Calculated properties

Calculations on the first intermediate in the aqueous cleavage of the Si-O bond of Si(OSiH3)F2-OSiH3 (a cluster model of SiO2) by water (helped by HF) (3 further explicit waters, etchant at 1 mol/L, associative path; at this point: adduct) with ωB97M-V/SMD//B3LYP-D4 yield a Si-O Wiberg bond order (bond to the leaving group) of 0.71, an intrinsic atomic orbital charge on the central Si of 1.98 e and an intrinsic atomic orbital charge on the leaving O of -1.02 e.
With PBE0-D3(BJ)//ωB97X-D3(BJ), we obtain for the gas-phase dissociative ionization e⁻ + MgEt(OH) → MgEt + OH⁺ + 2 e⁻ (remark: not checked against measurements) a thermochemical threshold energy at 0 K of 17.39 eV.
With HSE06 on r2SCAN geometries, we obtain for an H atom (of a hydroxyl; nearest O at 1.015 and 1.51 Å; its O has Zn at 2.06 Å (which has 5 O), In at 2.17 Å (6 O), In at 2.39 Å (5 O)) at interstitial H (charge -1; as a hydroxyl; nearest metals Zn at 2.4 Å, In at 2.6 Å, In at 2.7 Å, In at 2.7 Å and In at 2.8 Å) in amorphous In-Ga-Zn oxide (In:Ga:Zn = 5:1:3) (remark: such values missed their lab check, which had only other elements; a learned potential made the glass; it may ionize in a larger cell; metals trap two of the electrons, and in HSE06 such forms are almost never as stable as charge +1) a quadrupole coupling C_Q of ²H of 0.156 MHz and a field-gradient asymmetry η of 0.02.
Calculations on the Mg_Al-Vac_Al associate in α-Al2O3 (charge -1, spin 1/2, about C1 symmetry, nucleus: Mg with 5 O at 1.90 to 2.07 Å, part of the defect, 3.74 Å from the atom with the most spin) with r2SCAN on HSE06 geometries (remark: the ground state is unsure; the isotropic part lacks core polarization) yield an isotropic ²⁵Mg hyperfine coupling a of 0.10 MHz and an axial ²⁵Mg hyperfine coupling b (A∥ = a + 2b) of -0.07 MHz.
With DFT (PBEsol), we obtain for an Y_Ge center in diamond-cubic Ge (charge state -1, Y relaxed off-center) (remark: from a small supercell, whose images affect the defect strongly; the host's gap nearly or wholly closes in this functional; rough, as an atom is too loosely held to be harmonic; rough, as it relaxed to another structure than r2SCAN's; that move may be an artifact of one k-point; rough, as its distortion may be an artifact of one k-point) an on-site force constant of Y (softest direction) of 3.2 eV/Å², an on-site force constant of Y (intermediate direction) of 4.5 eV/Å² and an on-site force constant of Y (stiffest direction) of 9.6 eV/Å².
Calculations on an O atom (bonded to 3 In and 1 Ga at 1.95 to 2.21 Å) in amorphous In-Ga-Zn oxide (In:Ga:Zn = 4:2:3) (defect-free, quenched sample 5) with r2SCAN with semicore states (remark: such values missed their lab check; a learned potential made the glass) yield a quadrupole coupling C_Q of ¹⁷O of -2.40 MHz.
With r2SCAN meta-GGA, we obtain for the C_Si-Ti_Si associate in 4H-CSi (4H polytype, charge 0, C1 symmetry, local vibrational mode: the 2nd highest of 5 found about its light atoms, mostly of atoms other than the defect's C, in a phonon gap) (remark: the defect has a further local mode, which wasn't calculated) a share of the mode's kinetic energy (on a C 1.66 Å from the defect's C) of 0.23, a share of the mode's kinetic energy (on a nearby C) of 0.19, a share of the mode's kinetic energy (on a C 1.69 Å from the defect's C) of 0.10, a share of the mode's kinetic energy (on a C 1.63 Å from the defect's C) of 0.08, a share of the mode's kinetic energy (on a C 1.70 Å from the defect's C) of 0.04 and a share of the mode's kinetic energy (on a nearby Ti) of 0.02.
Calculations on gaseous Mo(EtCp)(CO)2⁺ (singlet, rearranged, cation of: dicarbonyl(ethylcyclopentadienyl)molybdenum) with r2SCAN-D4//ωB97X-D3(BJ) (remark: a ground state's spin is unsure) yield an electronic energy of the triplet relative to the singlet of -0.01 eV.
Calculations on a free-standing (110) slab of monoclinic (P21/c) HfO2 with 8 cation layers (each face with 3 O exchanged for NH per 38 Å²) with PBEsol on r2SCAN+rVV10 geometries (remark: not checked against measurements; sensitive to the arrangement of H) yield a magnitude of the difference between its faces' vacuum levels of 0.01 eV.
Calculations on the aqueous-phase conversion of [Zn(OH)(H2O)5]⁺ to [Zn(OH)2(H2O)3] with release of H2O and H⁺ with r2SCAN-D4/SMD//B3LYP-D4 with 12 explicit outer waters (remark: the same calculation in ωB97M-V/SMD missed its lab check; the method's mean absolute error on like measurements is 2.6 log units) yield a pKa at 25 °C of 7.3.
With r2SCAN ΔSCF on r2SCAN+rVV10 geometries, we obtain for a Cl atom (bonded to B; accepting 2 H bonds from N; one of 3 alike) of intact adsorbed BCl3 on AlN(0001) with three NH2 and one NH3 per four outermost Al atoms, one on each (θ = 1.00 nm⁻²) (remark: its lab check passed, but had no case like this; the slab has an unscreened polarization field; the slab's own field lowers the top's lines by roughly 0.55 eV against the substrate's) a core-level Cl 2p3/2 binding energy (from the vacuum level of the adsorbate-free surface, calibrated to one measured line) of 202.99 eV.
With RPBE//rev-vdW-DF2, we obtain for SiCl3I* → SiCl2I* + Cl* on the Si-terminated C54-TiSi2(111) surface an energy of the transition state relative to the gas-phase reactant of 1.05 eV.
With DD-RSH-CAM, we obtain for W on Ti's site in rutile TiO2 in P42/mnm a zero phonon line (hole capture at charge +1) of 3.21 eV, a relaxation energy (hole capture at charge +1) of 1.16 eV, a mean phonon energy (hole capture at charge +1) of 82 meV, a lower bound on the Huang Rhys factor (hole capture at charge +1) of 14.1, a classical barrier to nonradiative capture (hole capture at charge +1) of 0.90 eV and an emission peak if radiative (hole capture at charge +1) of 2.04 eV.
With r2SCAN meta-GGA, we obtain for an O atom (bonded to 3 In and 1 Zn; 3.77 Å from the defect) at an O vacancy holding one H (charge +1; as H on metal; the missing O was bonded to 2 Ga and 1 Zn; nearest metals Ga at 1.8 Å, Ga at 2.0 Å, Zn at 2.7 Å, Zn at 2.9 Å and Zn at 3.2 Å) in melt-quenched amorphous InGaZnO4 (quench rate 3 K/ps) (remark: not checked against measurements; a learned potential made the glass; without the cell's charged background, about 0.2 eV higher per unit of positive charge; with the core hole its sign may differ) an initial-state O 1s binding-energy shift (relative to its element's mean in the defect-free film) of 0.49 eV and an initial-state O 1s binding-energy shift (relative to the same atom without the defect) of 0.04 eV.
With B3LYP-D4/C-PCM with no outer waters, we obtain for the monocation [Cr(OH)2(H2O)4]⁺ in water solution (quartet state, octahedral geometry) a bond length from Cr to hydroxide of 1.877 Å, a shortest bond length from Cr to water of 2.059 Å and a longest bond length from Cr to water of 2.110 Å.
Calculations on the bond-breaking step that turns adsorbed AlCl4 into adsorbed AlCl3 plus chlorine adatom on Al/Ir-terminated IrAl(110) with optB88-vdW//rev-vdW-DF2 (remark: the same calculation in rev-vdW-DF2 missed its lab check; an earlier saddle may be higher) yield an activation barrier from the adsorbed reactant of 0.32 eV.